Simulation summary

Task: estimate the r2SCAN result for Au$_{8}$Zn$_{3}$In$_{2}$ (Cmmm, no. 65).
Answer: plasma frequency 6.93 eV, root mean square (RMS) electron velocity on the Fermi surface 10.3 ×10⁵ m/s, ρ$_{0}$ × λ 11.1 ×10⁻¹⁶ Ω m², lowest free-carrier plasma energy 6.77 eV, maximum Drude plasma frequency 7.10 eV and resistivity–mean free path product along the best axis 10.4 ×10⁻¹⁶ Ω m²

Q: What does r2SCAN+U give for Tl$_{2}$Ni$_{2}$O$_{5}$ (P4/mmm, no. 123)?
A: The plasma frequency is 3.73 eV, the root mean square (RMS) electron velocity on the Fermi surface is 4.81 ×10⁵ m/s, the ρ$_{0}$ × λ is 17.9 ×10⁻¹⁶ Ω m², the lowest free-carrier plasma energy is 0.98 eV, the maximum Drude plasma frequency is 4.51 eV and the resistivity–mean free path product along the best axis is 12.3 ×10⁻¹⁶ Ω m².

Q: What does r2SCAN give for BaSrCaAu$_{2}$ (C2/m, no. 12)?
A: The plasma frequency is 2.34 eV, the root mean square (RMS) electron velocity on the Fermi surface is 3.95 ×10⁵ m/s, the ρ$_{0}$ × λ is 37.2 ×10⁻¹⁶ Ω m², the lowest free-carrier plasma energy is 2.10 eV, the maximum Drude plasma frequency is 2.55 eV and the resistivity–mean free path product along the best axis is 33.3 ×10⁻¹⁶ Ω m².

Task: estimate the r2SCAN result for LaPt3Al2 (P6/mmm).
Answer: plasma frequency 5.73 eV, root mean square (RMS) electron velocity on the Fermi surface 8.56 ×10⁵ m/s, ρ$_{0}$ × λ 13.3 ×10⁻¹⁶ Ω m², lowest free-carrier plasma energy 3.71 eV, maximum Drude plasma frequency 8.41 eV and resistivity–mean free path product along the best axis 6.64 ×10⁻¹⁶ Ω m²

Task: estimate the r2SCAN result for Sr$_{2}$Pd$_{3}$P$_{3}$ (Immm, no. 71).
Answer: plasma frequency 3.09 eV, root mean square (RMS) electron velocity on the Fermi surface 5.22 ×10⁵ m/s, ρ$_{0}$ × λ 28.2 ×10⁻¹⁶ Ω m², lowest free-carrier plasma energy 1.86 eV, maximum Drude plasma frequency 3.70 eV and resistivity–mean free path product along the best axis 21.0 ×10⁻¹⁶ Ω m²

Task: estimate the r2SCAN result for ScMgZrCu (P4mm, no. 99).
Answer: plasma frequency 3.88 eV, root mean square (RMS) electron velocity on the Fermi surface 3.41 ×10⁵ m/s, ρ$_{0}$ × λ 12.5 ×10⁻¹⁶ Ω m², lowest free-carrier plasma energy 3.20 eV, maximum Drude plasma frequency 4.18 eV and resistivity–mean free path product along the best axis 10.7 ×10⁻¹⁶ Ω m²

Q: What does r2SCAN give for Ba$_{2}$InGa$_{2}$ (C2/c, no. 15)?
A: The plasma frequency is 2.47 eV, the root mean square (RMS) electron velocity on the Fermi surface is 3.54 ×10⁵ m/s, the ρ$_{0}$ × λ is 31.6 ×10⁻¹⁶ Ω m², the lowest free-carrier plasma energy is 1.70 eV, the maximum Drude plasma frequency is 3.46 eV and the resistivity–mean free path product along the best axis is 18.5 ×10⁻¹⁶ Ω m².

Q: What does r2SCAN give for Nb$_{6}$Mo$_{3}$Ru (P2$_{1}$/m, no. 11)?
A: The plasma frequency is 5.40 eV, the root mean square (RMS) electron velocity on the Fermi surface is 5.62 ×10⁵ m/s, the ρ$_{0}$ × λ is 10.2 ×10⁻¹⁶ Ω m², the lowest free-carrier plasma energy is 5.03 eV, the maximum Drude plasma frequency is 5.75 eV and the resistivity–mean free path product along the best axis is 9.12 ×10⁻¹⁶ Ω m².